Simulation summary

Compound & Space group & Case & Functional & Remark & Result \\
\hline
WTaC2 & P3m1 & - & r²SCAN+SOC & - & density of states within about 0.2 eV of the Fermi level 0.577 states/eV per atom; mean Fermi velocity 3.725 10⁵ m/s \\
CN$_{2}$NbTi$_{2}$ & I4/mmm & - & optB86b-vdW & - & density of states within about 0.2 eV of the Fermi level 0.358 states/eV per atom \\
AlB2-type YB2 & P6/mmm & - & PBE & - & density of states within about 0.2 eV of the Fermi level 0.327 states/eV per atom; mean Fermi velocity 6.011 10⁵ m/s \\
rutile IrO$_{2}$ & - & - & BLYP & - & density of states within about 0.2 eV of the Fermi level 0.555 states/eV per atom \\
Ti2TaWN2 & P4mm & - & revPBE & - & density of states within about 0.2 eV of the Fermi level 0.864 states/eV per atom \\
CdSnS2 & P3m1 & on the lattice of CdZnS2 & PBEsol & - & density of states within about 0.2 eV of the Fermi level 0.170 states/eV per atom; mean Fermi velocity 4.026 10⁵ m/s \\
C$_{3}$HfTi$_{2}$ & I4/mmm & - & PBEsol & - & density of states within about 0.2 eV of the Fermi level 0.141 states/eV per atom; shear modulus (Hill average) 184.1 GPa; Young's modulus (Hill average) 445.6 GPa; elastic constant C11 498.4 GPa; elastic constant C12 154.7 GPa; elastic constant C13 112.9 GPa \\
rock salt HfN & Fm-3m & - & PBE & - & density of states within about 0.2 eV of the Fermi level 0.298 states/eV per atom; mean Fermi velocity 11.17 10⁵ m/s \\
Ag$_{2}$Na & Fd-3m & biaxially strained by +1.5% in the (001) plane & LDA (VWN) & - & density of states within about 0.2 eV of the Fermi level 0.274 states/eV per atom \\
Ge$_{3}$Ru$_{2}$ & I4/mmm & - & PBE & - & density of states within about 0.2 eV of the Fermi level 0.660 states/eV per atom; spin polarisation near the Fermi level 12.59 %; largest spin moment on one atom 0.513 μB \\
B2 AlIr & Pm-3m & under 5 GPa & PBEsol & doubtful & density of states within about 0.2 eV of the Fermi level 0.251 states/eV per atom \\
L12 ZrIr3 & Pm-3m & -1.5% biaxial strain in the (001) plane & revPBE & - & density of states within about 0.2 eV of the Fermi level 0.692 states/eV per atom; mean Fermi velocity 5.155 10⁵ m/s; energy relative to the unstrained cell 8.805 meV/atom; mean in-plane stress, positive in tension -6.431 GPa \\